First-principles data

| compound | symmetry | system | measured | theory | remark | VBM depth below vacuum [eV] |
|---|---|---|---|---|---|---|
| 2H-MoTe2 | P63/mmc | sheet, 1 layer | MoTe2 (P63/mmc): ionisation energy 4.9 eV ((0001) face, photoemission) | HSE06@PBE | - | 4.96 |
| C2N3Rb | - | film, in (100) orientation,, about 9 Å thick, with As for the outermost N | - | LDA | - | 4.80 |
| 3R-MoSSe | R3m | sheet, 4 layers | - | optB86b-vdW | doubtful | 3.81 |
| HgMg3STe3 | P3m1 | (11-20) face, 8.9 Å film | - | HSE06@PBE | - | 5.88 |